Calculated properties

alpha-gallium nitride, Li_Ga-Zn_Ga complex, charge -1, spin 1, about Cs symmetry, nucleus: Zn with 4 N at 2.00 to 2.03 Å, part of the defect, 3.29 Å from the atom with the most spin by r2SCAN on HSE06 geometries -> quadrupole coupling eQVzz/h of ⁶⁷Zn 13.4 MHz, net spin on the atom (in its Voronoi cell) 0.027 electrons
wurtzite zinc oxide [#186], Rh_Zn, charge 0, spin 3/2, about C3v symmetry, nucleus: Zn with 4 O at 1.96 to 1.98 Å, 3.27 Å from the atom with the most spin, mean of 6 alike by PBEsol on HSE06 geometries -> quadrupole coupling eQVzz/h of ⁶⁷Zn -2.70 MHz, net spin on the atom (in its Voronoi cell) 0.010 electrons
corundum (alumina), Zn_Al-Zn_Al complex, charge +1, spin 3/2, about C1 symmetry, nucleus: Zn with 6 O at 1.92 to 2.14 Å, part of the defect, 2.05 Å from the atom with the most spin by HSE06 hybrid DFT (remark: the ground state is unsure) -> quadrupole coupling eQVzz/h of ⁶⁷Zn 17.5 MHz, field-gradient asymmetry η 0.65, net spin on the atom (in its Voronoi cell) 0.145 electrons, net s spin on the atom (in its PAW sphere) -0.027 electrons, net p spin on the atom (in its PAW sphere) -0.032 electrons, net d spin on the atom (in its PAW sphere) 0.205 electrons
InGaZnO4 (IGZO) [#10], N_i, Ga and Zn ordered in rows, charge 0, spin 1/2, about Cs symmetry, nucleus: Zn with 4 O at 1.96 to 1.99 Å, 3.22 Å from the atom with the most spin, mean of 2 alike by DD-PBE0 on HSE06 geometries -> quadrupole coupling eQVzz/h of ⁶⁷Zn 9.90 MHz, net spin on the atom (in its Voronoi cell) 0.001 electrons